DFT results

According to r2SCAN+rVV10//rev-vdW-DF2, the reaction Ni(Me-amd)2* → Ni(Me-amd)* + Me-amd* on Al-terminated Ni2Al3(10-11) (Me-amd: N,N'-dimethylacetamidinate) (remark: this method puts whole depositions too far uphill) has a reaction energy relative to isolated adsorbed species, without coadsorbate interactions of -1.14 eV. According to HSE06-D3(BJ)//r2SCAN+rVV10, the reaction SiH2(g) → SiH2* (addition to dangling bonds; the Si atom bridges the two sites) at two neighbouring top atoms (bare C and bare C) on otherwise H-covered diamond(111) (0.88 nm² cell) (remark: not checked against measurements; a structure isn't fully relaxed; its electronic state is in doubt) has an energy of reaction, from isolated reactants to product of -4.42 eV. According to rev-vdW-DF2, the reaction N2H4* + F* → NH2NH* + HF* on Mo(321) precovered with 10.8 F per nm² (1.11 nm² cell) (remark: not checked against measurements; the layer rearranges into a higher form than its reference, and a lower one may exist) has a reaction energy relative to isolated adsorbed species, without coadsorbate interactions of 0.38 eV. According to HSE06-D3(BJ)//r2SCAN+rVV10, the etch step (*O)2Si(OH)2 + HF(g) + NH3(g) → (*O)2SiF(OH) + H2O(g) + NH3(g) (HF replacing OH, with NH3 as the proton's relay) on SiO2(0001) (α-quartz) with a surface hydroxyl density of 9.7 nm⁻² in the form of geminal silanols (1.44 nm² cell) (remark: not checked against measurements) has a ΔE_rxn (separated reactants → separated products) of -0.07 eV, a reaction energy from the separated reactants to the adsorbed products, before desorption of -0.74 eV and an E_des of both gaseous products of 0.67 eV. At the rev-vdW-DF2 level, Si2H6(ads) → 2 SiH3(ads) on Ru(10-15) with 5.9 preadsorbed Si atoms per nm² (1.35 nm² cell) (remark: not checked against measurements; an adsorbate has partly split; an adsorbed state may be short-lived; it may split as it lands) shows a reaction energy relative to isolated adsorbed species, without coadsorbate interactions of -1.56 eV. According to PBE0-D3(BJ) on r2SCAN+rVV10 geometries, the reaction Ge-Se + H2S → Ge-SH + H-Se of one molecule with one Ge-Se bond in amorphous phase of GeSe2 (at one 2.4 Å bond picked for a low transition state, with the attacked Ge bonded to 4 Se, and the leaving Se to 2 Ge at an angle of 81° to the bond) (remark: the same calculation in r2SCAN+rVV10 missed its lab check on reaction energies; a learned potential made the glass) has a reaction energy relative to the gas-phase molecule and the pristine glass (negative = exothermic) of -0.05 eV. At the r2SCAN+rVV10 level, the reaction O-H* + O-Al(OH)2* → (O)2Al(OH)* + H2O (condensation; following O-H* + AlMe3 → O-AlMe2* + CH4 and then O-AlMe2* + H2O → O-AlMe(OH)* + CH4 and then O-AlMe(OH)* + H2O → O-Al(OH)2* + CH4; the grafted Al is bonded to one O and one OH of the surface) on hydroxylated α-Al2O3(0001), with 15.3 bridging OH per nm² (1.37 nm² cell) (remark: not checked against measurements) shows a reaction energy ΔE with the products at infinite separation of 1.03 eV, a ΔEr (to separated products, best site found) of 0.29 eV, a ΔE_rxn to the adsorbed products, prior to product desorption of 0.37 eV and a gaseous product desorption energy of 0.66 eV. According to rev-vdW-DF2, the reaction AlI3* + CuI* → AlI4* + Cu* on Al/Cu-terminated θ-CuAl2(101) (remark: this method puts whole depositions too far uphill) has a reaction energy relative to isolated adsorbed species, without coadsorbate interactions of 0.80 eV. At the r2SCAN on r2SCAN+rVV10 geometries level, the reaction Ge-O + NH3 → Ge-NH2 + H-O of one molecule with one Ge-O bond in amorphous phase of GeO2 (at one 1.77 Å bond picked for a low transition state, with the attacked Ge bonded to 4 O, and the leaving O to 2 Ge at an angle of 114° to the bond) (remark: the same calculation in r2SCAN+rVV10 missed its lab check on reaction energies; a learned potential made the glass) shows a reaction energy relative to the gas-phase molecule and the pristine glass (negative = exothermic) of -0.47 eV. According to rev-vdW-DF2 on r2SCAN+rVV10 geometries, the reaction Ge-Ge + H2 → Ge-H + H-Ge of one molecule with one Ge-Ge bond in amorphous phase of GeSe (at one 2.52 Å bond picked as typical, with the attacked Ge bonded to 4 Ge, and the leaving Ge to 2 Se and 2 Ge at angles of 85°, 114° and 120° to the bond) (remark: the same calculation in r2SCAN+rVV10 missed its lab check on reaction energies; a learned potential made the glass; other bonds change too) has a reaction energy relative to the gas-phase molecule and the pristine glass (negative = exothermic) of 0.80 eV. At the RPBE//r2SCAN+rVV10 level, the reaction F* + H* → HF (ligand's removal by adsorbed hydrogen; following HF → F* + H*) on clean (111) surface of Al (1.10 nm² cell) (remark: not checked against measurements) shows a reaction energy with products at infinite separation of 0.83 eV, a reaction energy with products still adsorbed of 0.79 eV and a product desorption energy of 0.04 eV. According to r2SCAN+rVV10//rev-vdW-DF2, Al(CH3)3* → Al(CH3)2* + CH3* on the (110) face of IrAl, Al/Ir-terminated, with 7.8 Cl nm⁻² preadsorbed (1.02 nm² cell) (remark: this method puts whole depositions too far uphill; the layer rearranges into a higher form than its reference, and a lower one may exist; it may split as it lands) has a reaction energy relative to isolated adsorbed species, without coadsorbate interactions of -0.09 eV. At the r2SCAN on r2SCAN+rVV10 geometries level, the reaction Si-CH3 + CH3OH → Si-OCH3 + CH4 of one molecule with one Si-CH3 bond in organosilicate glass (SiCOH) in porous form (methyl:Si = 2:3, cell formula Si27C18O45H54) (at one 1.83 Å bond picked as typical, with the attacked Si bonded to 3 O and 1 C, and the leaving C to 3 H and 1 Si at angles of 110°, 110° and 112° to the bond) (remark: the same calculation in r2SCAN+rVV10 missed its lab check on reaction energies; the glass is a bond-switching model) shows a reaction energy E_rxn (w.r.t. the isolated molecule and bare glass, by-product outgassed, negative if downhill) of -1.17 eV. At the RPBE//rev-vdW-DF2 level, the reaction NHNH* → NHN* + H* on Ir(100) (remark: not checked against measurements) shows a reaction energy relative to isolated adsorbed species, without coadsorbate interactions of 0.12 eV. According to r2SCAN on r2SCAN+rVV10 geometries, the reaction Al-O + H2S → Al-SH + H-O of one molecule with one Al-O bond in amorphous phase of LaAlO3 (at one 1.8 Å bond picked for a low transition state and for a low product, with the attacked Al bonded to 4 O, and the leaving O to 1 Al and 2 La at angles of 105° and 107° to the bond) (remark: the same calculation in r2SCAN+rVV10 missed its lab check on reaction energies; a learned potential made the glass; other bonds change too; the search is unsure in glasses with a metal; the molecule falls apart with no barrier; the attacked bond doesn't fully break; includes a lasting rearrangement of the glass) has a reaction energy relative to the gas-phase molecule and the pristine glass (negative = exothermic) of 0.49 eV. According to RPBE//rev-vdW-DF2, the SiH2Cl2* → SiHCl2* + H* reaction on PF3-precovered (3.1 PF3/nm²) RuSi(110) of CsCl type with Ru/Si termination (0.97 nm² cell) (remark: not checked against measurements; it may split as it lands) has a reaction energy relative to isolated adsorbed species, without coadsorbate interactions of -0.08 eV.